HSE06 run on polar orthorhombic HfO2 in Pca2_1, orthorhombic, O vacancy neighboring Zr incorporated on the Hf sublattice, charge +1, spin 1/2, on the O site with 3 Hf at a mean 2.10 Å, about C1 symmetry, nucleus: Zr with 6 O at 2.11 to 2.21 Å, part of the defect and with the most spin (remark: the isotropic part is numerically unsure by about 3 MHz; the electron may be partly the host's own; the isotropic part lacks core polarization) finished: principal ⁹¹Zr hyperfine value (smallest in size) = -111 MHz, principal ⁹¹Zr hyperfine value (middle in size) = -114 MHz, principal ⁹¹Zr hyperfine value (largest in size) = -159 MHz
HSE06 run on m-ZrO2, Y incorporated on the Zr sublattice neighboring Cl incorporated on the O sublattice, charge -1, spin 1/2, on the O site with 3 Zr at a mean 2.09 Å, about C1 symmetry, nucleus: Zr with 7 O at 2.00 to 2.34 Å, 3.29 Å from the atom with the most spin (remark: hardly checked against measurements for such a metal; much of the isotropic part may be the PAW potential's error; the isotropic part is numerically unsure by about 3 MHz; the orbital term is left out, and may be large; the isotropic part lacks core polarization) finished: principal ⁹¹Zr hyperfine value (smallest in size) = 3.29 MHz, principal ⁹¹Zr hyperfine value (middle in size) = 4.35 MHz, principal ⁹¹Zr hyperfine value (largest in size) = 5.36 MHz